Q: What does HSE give for ScGa3S6 (#146)?
A: The calculated band gap is 1.99 eV.

Task: estimate the r2SCAN+rVV10 result for Zn2SiTe4 (#82).
Answer: calculated band gap 1.21 eV

Task: estimate the r²SCAN result for Lu2Co12P7 (#174).
Answer: calculated band gap 0.00 eV

Q: What does r²SCAN give for CaPbAl4O8 (#4)?
A: The calculated band gap is 4.33 eV.

Q: What does HSE give for ordered Bi2Te2.5Se0.5 (#8)?
A: The calculated band gap is 0.83 eV.

Q: What does r²SCAN give for Dy5InGe2 (#140) (remark: 4f levels left out)?
A: The calculated band gap is 0.00 eV.

Q: What does r²SCAN give for AgAlSnS4 (P4322)?
A: The calculated band gap is 1.28 eV.

Q: What does HSE give for InTaO4 (#15)?
A: The calculated band gap is 4.59 eV.

Q: What does HSE give for ordered Sr0.25Ca0.75O (#166)?
A: The calculated band gap is 5.04 eV.

Task: estimate the HSE result for ordered Mg0.2Zn0.8Te (#119).
Answer: calculated band gap 2.41 eV

Task: estimate the r2SCANh result for LiTl7Ti8W8O40F8 (#8).
Answer: calculated band gap 4.25 eV

Task: estimate the HSE result for BaCaPb (#62).
Answer: calculated band gap 0.58 eV

Task: estimate the HSE result for La7Cu16FeO32 (#5).
Answer: calculated band gap 1.71 eV

Task: estimate the HSE result for La2Zr2O7 (Fd-3m).
Answer: calculated band gap 5.65 eV

Task: estimate the HSE result for TlGe3SbTe5 (#160).
Answer: calculated band gap 0.68 eV

Q: What does HSE give for Zr4O5N2 (#8)?
A: The calculated band gap is 3.46 eV.